DFT results

crystal; space group; system; method; remark; ⁷³Ge hyperfine principal value A1 (ordered by increasing magnitude) [MHz]; intermediate-magnitude principal value of the ⁷³Ge hyperfine tensor [MHz]; germanium-73 hyperfine interaction along the principal axis of strongest coupling [MHz]
α-quartz GeO2; P3121; Al on Ge's site next to Al on Ge's site, charge -1, spin 1/2, about C1 symmetry, nucleus: Ge with 4 O at 1.70 to 1.75 Å, 4.35 Å from the atom with the most spin; HSE06; the isotropic part lacks core polarization; 0.50; 0.60; 0.62
diamond-cubic Ge; Fd-3m; N on Ge's site next to a vacancy of Ge, at the measured lattice, charge 0, spin 1/2, about Cs symmetry, nucleus: Ge with 4 Ge at 2.45 to 2.46 Å, 4.13 Å from the atom with the most spin; HSE06; "probably depends on the cell's size; sensitive to the k-mesh; rough, as it's sensitive to the k-mesh; the isotropic part lacks core polarization"; -4.39; -4.54; -11.2
zinc-blende SiGe; -; Ag_Si defect, an ordered alloy, charge +1, spin 1, about Cs symmetry, nucleus: Ge with 3 Si at 2.38 to 2.39 Å and 1 Ag at 2.52 Å, with the most spin; HSE06; the isotropic part lacks core polarization; -13.5; -14.0; -37.7
beta-Si₃N₄; -; (Ge_Si + P_Si) complex, charge 0, spin 1/2, about C1 symmetry, nucleus: Ge with 4 N at 1.86 to 2.02 Å, part of the defect and with the most spin; HSE06; "this charge is never the stable one; the isotropic part lacks core polarization"; -664; -667; -701